CaLaRh2 in P4/mmm, tetragonal, neutral Rh-site vacancy, 32-atom simulation cell
functional: hybrid DFT (HSE06)
density of states within about 0.4 eV of the Fermi level: 0.340 states/eV per atom

ZrTi2Ir2RhIn3 in Amm2, orthorhombic
functional: rMS-RPBEl
remark: doubtful: the average over energy may be far from the value at the Fermi level itself, and can even change the other way
density of states within about 0.4 eV of the Fermi level: 0.491 states/eV per atom

Y3Pd8Cu in Cm, neutral Pd vacancy (site 2 of 4), 36-atom cell
functional: optB88-vdW
density of states within about 0.4 eV of the Fermi level: 0.475 states/eV per atom

MAX-phase Mo2GaC, Pd on the Ga site, 1 out of 8
functional: DFT (PBEsol)
density of states within about 0.4 eV of the Fermi level: 0.593 states/eV per atom